First-principles data

formula  symmetry  functional  energy of formation [eV/atom]
Mo₃WGa₃Se₁₁  P321  r2SCAN+rVV10  -0.70
BaSbO₃  R3̄  r2SCAN  -2.20
Zr₂SiS₂  P4/nmm  r2SCAN  -1.50
TaTi₂FeO₈  Cmmm  r2SCAN+U  -2.93
Pr2NiSn4  Pnma  r2SCAN  -0.69
Mg₉Sc₄N₃  R3̄m  r2SCAN  -0.82
W₄Ti₃C₇  R3̄m  r2SCAN  -0.55
AlMg₂F₇  P1̄  r2SCAN  -3.82
cesium trichlorogermanate  Cmc2₁  r2SCAN+rVV10  -1.60
CdAg₄Ba  P6̄m2  r2SCAN  -0.19
TaMg₂N₃  C2/c  HSEsol  -1.27
Cu3AgZn4  I4/mmm  r2SCAN  -0.07
Ta₂RuO₆  P4₂/mnm  r2SCAN  -2.52
LiNbO3-type ScFeO₃  R3c  r2SCAN+U  -2.79
Sc3InO6  Ia-3  r2SCAN  -3.33
Bi₄Sr₈OF₂  I4/mmm  r2SCAN+rVV10  -2.03
Ni₂₀Ti₃P₆  R3m  r2SCAN  -0.43
GeTe₂O₈  C2/m  vdW-DF3-opt2  -0.96
MnRbN₂  Cmce  r2SCAN  -0.36
CoErSb  F4̄3m  r2SCAN  -0.62
ThLaSbSiO₄  Pbcm  r2SCAN  -2.99
MnSmSbO  P4/nmm  r2SCAN  -1.95
Li2Ba3Fe4As6  C2/m  r2SCAN  -0.83
RuMo₄Si₃  I4/mcm  r2SCAN  -0.38